With r2SCAN, we obtain for a Zn atom (bonded to 3 O; 3.03 Å from the defect) at an O vacancy holding one H (charge +1; as H on metal; the missing O was bonded to 3 In; nearest metals In at 2.2 Å, In at 2.2 Å, In at 3.0 Å, Zn at 3.2 Å and In at 3.7 Å) in amorphous InGaZnO4 of low density (4.75 g/cm³) (remark: such values missed their lab check; a learned potential made the glass) a C_Q (e²qQ/h) of ⁶⁷Zn of 53.6 MHz and a η_Q of 0.31.